| Compound | Symmetry | Case | Functional | Remark | Result |
|---|---|---|---|---|---|
| tetragonal HfAsBi | P4/nmm | - | PBEsol | - | electronic DOS in a window of about ±0.2 eV centered on the Fermi energy 0.274 states/eV per atom |
| cubic Sc6Ga2C | Fm-3m | - | SCAN+rVV10 | doubtful: the average over energy may be far from the value at the Fermi level itself, and can even change the other way | electronic DOS in a window of about ±0.2 eV centered on the Fermi energy 0.829 states/eV per atom |
| tetragonal Ca4SnAs | P4/mmm | - | PBEsol | - | electronic DOS in a window of about ±0.2 eV centered on the Fermi energy 0.464 states/eV per atom; G_H 21.78 GPa; modulus of elasticity (Hill average) 54.77 GPa; elastic modulus C11 65.90 GPa; elastic modulus C12 30.63 GPa; elastic modulus C13 16.49 GPa |
| tetragonal Rh2CoAl3 | P4/mmm | - | r2SCAN+rVV10 | - | electronic DOS in a window of about ±0.2 eV centered on the Fermi energy 0.227 states/eV per atom; spin polarization around the Fermi energy 42.03 %; maximum spin magnetic moment on a single atom 0.672 Bohr magnetons |
| orthorhombic La2Pd2Sn | Immm | - | HSE06 | - | electronic DOS in a window of about ±0.2 eV centered on the Fermi energy 0.245 states/eV per atom |
| cubic MgNiCuZn | F-43m | at 10 gigapascals | LDA | - | electronic DOS in a window of about ±0.2 eV centered on the Fermi energy 0.372 states/eV per atom; mean Fermi speed 8.490 10⁵ m/s |
| tetragonal FeS | P4/nmm | uniaxial [100] strain of -2% | HISS | - | electronic DOS in a window of about ±0.2 eV centered on the Fermi energy 0.302 states/eV per atom; mean Fermi speed 4.826 10⁵ m/s |
| hexagonal ZrTaAlC | P6_3mc | - | HSE06 | - | electronic DOS in a window of about ±0.2 eV centered on the Fermi energy 0.270 states/eV per atom |
| orthorhombic Zr2Zn3Ga | Pmm2 | - | HSE06 | - | electronic DOS in a window of about ±0.2 eV centered on the Fermi energy 0.351 states/eV per atom |
| cubic NbNiSn | F-43m | at 4.5 gigapascals | PBEsol | - | electronic DOS in a window of about ±0.2 eV centered on the Fermi energy 1.194 states/eV per atom; mean Fermi speed 2.362 10⁵ m/s |
| trigonal Ta4Nb5 | P-3m1 | with the lattice vectors of Ta4W5 | rSCAN | - | electronic DOS in a window of about ±0.2 eV centered on the Fermi energy 1.204 states/eV per atom |
| rhombohedral Cd3SnTe4 | R-3m | - | r2SCAN+rVV10 | - | electronic DOS in a window of about ±0.2 eV centered on the Fermi energy 0.151 states/eV per atom |
| tetragonal SrMgAg5 | I-4m2 | - | PBEsol | doubtful | electronic DOS in a window of about ±0.2 eV centered on the Fermi energy 0.414 states/eV per atom |
| Mn2FeAl3 | P4/mmm | +2.25% shear strain between [001] and [110] | PBEsol | - | electronic DOS in a window of about ±0.2 eV centered on the Fermi energy 0.729 states/eV per atom; spin polarization around the Fermi energy -44.68 %; maximum spin magnetic moment on a single atom 2.046 Bohr magnetons; energy relative to the unstrained structure 2.721 meV per atom; shear stress 3.182 GPa |
| Sc4Sb3Se | Pmm2 | - | r2SCAN | - | electronic DOS in a window of about ±0.2 eV centered on the Fermi energy 0.399 states/eV per atom |
| tetragonal Mg4PtCu | I422 | - | BEEF-vdW | doubtful | electronic DOS in a window of about ±0.2 eV centered on the Fermi energy 0.446 states/eV per atom |
| monoclinic Ti4PAsBiSb | P2/m | +3% (001) biaxial strain | HSE06 | - | electronic DOS in a window of about ±0.2 eV centered on the Fermi energy 0.397 states/eV per atom; energy relative to the unstrained structure 18.20 meV per atom; mean in-plane stress (negative in compression) 5.034 GPa |
| tetragonal Ta3Nb4 | I4/mmm | biaxially strained by +1.5% in the (110) plane, cell otherwise fixed | PBEsol | - | electronic DOS in a window of about ±0.2 eV centered on the Fermi energy 1.518 states/eV per atom; energy relative to the unstrained structure 9.824 meV per atom; mean in-plane stress (negative in compression) 5.793 GPa |
| tetragonal TiTa2Nb3 | P4/mmm | - | r2SCAN+SOC | - | electronic DOS in a window of about ±0.2 eV centered on the Fermi energy 1.622 states/eV per atom |
| YRu2SiP | I4mm | - | r2SCAN+rVV10 | - | electronic DOS in a window of about ±0.2 eV centered on the Fermi energy 0.315 states/eV per atom |
| rhombohedral Sn3Si7 | R3m | - | PBEsol | - | electronic DOS in a window of about ±0.2 eV centered on the Fermi energy 0.075 states/eV per atom |
| MgCaAuAg | F-43m | - | PBEsol | - | electronic DOS in a window of about ±0.2 eV centered on the Fermi energy 0.461 states/eV per atom; mean Fermi speed 8.156 10⁵ m/s; G_H 16.07 GPa; modulus of elasticity (Hill average) 44.37 GPa; elastic modulus C11 80.41 GPa; elastic modulus C12 52.89 GPa |
| orthorhombic Rh2CdZn3 | Cmmm | - | HSE06 | - | electronic DOS in a window of about ±0.2 eV centered on the Fermi energy 0.254 states/eV per atom |
| Cd3MgO4 | Pmmm | on the lattice of Ca3MgO4 | LDA | - | electronic DOS in a window of about ±0.2 eV centered on the Fermi energy 0.103 states/eV per atom |
| trigonal Zr2Ni4ZnAl | P-3m1 | - | PBEsol | - | electronic DOS in a window of about ±0.2 eV centered on the Fermi energy 0.705 states/eV per atom; G_H 61.50 GPa; modulus of elasticity (Hill average) 163.8 GPa; elastic modulus C11 250.1 GPa; elastic modulus C12 128.4 GPa; elastic modulus C13 112.8 GPa |
| Nb3Zn | Pm-3m | on the lattice of Zr3Zn | HSE06 | - | electronic DOS in a window of about ±0.2 eV centered on the Fermi energy 1.321 states/eV per atom; mean Fermi speed 3.062 10⁵ m/s |
| cubic Gd3GaO | Pm-3m | uniaxial [001] strain of -1.2% | PBEsol | not the ground state | electronic DOS in a window of about ±0.2 eV centered on the Fermi energy 1.000 states/eV per atom; spin polarization around the Fermi energy -50.65 %; maximum spin magnetic moment on a single atom 6.895 Bohr magnetons; energy relative to the unstrained structure 1.472 meV per atom; uniaxial stress (tension positive) -1.979 GPa |
| orthorhombic MoWGe4 | Cmmm | at 3 gigapascals | LDA | - | electronic DOS in a window of about ±0.2 eV centered on the Fermi energy 0.262 states/eV per atom |
| tetragonal WNb | P4_2/mmc | - | r2SCAN | - | electronic DOS in a window of about ±0.2 eV centered on the Fermi energy 0.881 states/eV per atom |
| ScSbSe | P4/nmm | - | PBEsol | - | electronic DOS in a window of about ±0.2 eV centered on the Fermi energy 0.403 states/eV per atom; Drude ħω_p (rms average over x, y and z) 5.168 eV; ab-plane unscreened plasma frequency 6.224 eV; Drude plasma energy ħω_p along the c axis 1.626 eV; direction-averaged resistivity scaling figure of merit (ρ_0λ) 15.04 10⁻¹⁶ Ω m²; basal-plane ρλ 10.53 10⁻¹⁶ Ω m² |
| Ti3Mo3PdAl | R3 | - | HSE06 | - | electronic DOS in a window of about ±0.2 eV centered on the Fermi energy 0.660 states/eV per atom |
| orthorhombic CuPtSn8 | C222 | - | optPBE-vdW | - | electronic DOS in a window of about ±0.2 eV centered on the Fermi energy 0.450 states/eV per atom |